Computed values

crystal & system & theory & bond angle ∠(O–Mo–O) [°] \\
\hline
gaseous MoO2ClI & name: chloroiododioxomolybdenum & ωB97X-D3(BJ) & 107 \\
gaseous MoO2(NH2)2⁺ & doublet, cation of: diamidodioxomolybdenum & ωB97X-D3(BJ) & 113 \\